DFT results

Task: estimate the DFT-r2SCAN result for a neutral yttrium antisite on the magnesium site (Y<sub>Mg</sub>) in Mg<sub>2</sub>YAg (space group Cmcm) (32-atom cell).
Answer: DOS within ~0.4 eV of E<sub>F</sub> 0.629 states/eV per atom

Task: estimate the MS-B86bl result for substitutional tantalum on the zirconium site (Ta<sub>Zr</sub>) (13-fold site) in ScZr<sub>2</sub>Fe (space group P4mm) (1 in 16).
Answer: DOS within ~0.4 eV of E<sub>F</sub> 0.858 states/eV per atom

Task: estimate the SOGGA result for Tl substituting for In in Rh3In (space group I4/mmm) (1 in 8).
Answer: DOS within ~0.4 eV of E<sub>F</sub> 1.073 states/eV per atom

Task: estimate the HSE06+D3(BJ) result for TiSn3NbS10 (space group P3m1).
Answer: DOS within ~0.4 eV of E<sub>F</sub> 0.169 states/eV per atom